Calculated properties

crystal	symmetry	method	bulk modulus K [GPa]	observed
V2GeC	P63/mmc	HSEsol	229	bulk modulus = 165 GPa (MAX phase)